potassium silver vanadium sulfide K<sub>2</sub>AgVS<sub>4</sub> [Fddd] by DFT-PBE → net moment 0.00 μB per atom
TiAuAl intermetallic [P6<sub>3</sub>/mmc] by DFT-r2SCAN → density 9.19 g/cm³, cohesive energy 4.46 eV/atom, states at Fermi level 0.57 per eV per atom